Crystal & Symmetry & Theory & Result \\
\hline
Ti5In4 & I4/mmm & r2SCAN & 3d-projected electron count per Ti site in the occupied bands 2.9; barycentre of the filled part of the Ti 3d band referenced to the Fermi energy -1.22 eV; 5s-projected electron count per In site in the occupied bands 1.1; barycentre of the filled part of the In 5s band referenced to the Fermi energy -6.02 eV; 5p-projected electron count per In site in the occupied bands 2.4; barycentre of the filled part of the In 5p band referenced to the Fermi energy -3.20 eV \\
strontium cobalt gallium boride SrCo$_2$Ga$_2$B & P4/mmm & r2SCAN & 2p-projected electron count per B site in the occupied bands 2.5; barycentre of the filled part of the B 2p band referenced to the Fermi energy -3.40 eV \\
Sr-Al compound Sr$_3$Al$_8$ & Immm & r2SCAN & 3p-projected electron count per Al site in the occupied bands 2.5; barycentre of the filled part of the Al 3p band referenced to the Fermi energy -2.44 eV \\
C8H15F6N2P & P21/m & r2SCAN+rVV10 & 2p-projected electron count per N site in the occupied bands 3.1; centre of gravity of the occupied N 2p states with respect to the top of the valence band -5.33 eV; 2p-projected electron count per F site in the occupied bands 5.6; centre of gravity of the occupied F 2p states with respect to the top of the valence band -4.13 eV \\